amorphous SiO2 with 4.1 OH per nm², reaction benzotriazole → C6H4N3* + H* (by N-H scission, opening one of the surface's Si-O bonds), 1.45 nm² cell by HSE06-D3(BJ)//r2SCAN+rVV10 (remark: r2SCAN+rVV10 missed its lab check on barriers; one patch of a glass that a learned potential made; the slab has a lower form) -> barrier height measured from the adsorbed state 2.02 eV, transition-state energy referenced to the reactants at infinite separation 0.47 eV
clean Si(001)-2×1, reaction SnH4(g) → SnH3* + H* (dissociative adsorption) at the two atoms of one dimer (bare Si and bare Si), 2.36 nm² cell by HSE06-D3(BJ)//r2SCAN+rVV10 (remark: r2SCAN+rVV10 missed its lab check on barriers; a barrierless path may exist) -> ΔE‡ (from the adsorbed state) 0.01 eV, apparent barrier referenced to separated reactants -0.79 eV, reverse activation barrier E_a(rev) 1.89 eV